{"compound": "ordered BeMg0.5Zn0.5Ge2N4", "space_group": "Pm", "method": "DFT (LDA)", "remark": "doubtful: it includes the strain energy of another functional's geometry", "mixing energy relative to BeZnGe2N4 and BeMgGe2N4 in the Ama2 structure [meV atom⁻¹]": 0.441}